{"formula": "TiSi3O8", "sg": "R-3m", "case": "R3m order with 12% unlike pairs", "xc": "rigid-ion Morse (force field)", "energy difference ΔE with respect to the R3m arrangement having 50% dissimilar-atom pairs [meV/atom]": 22.53}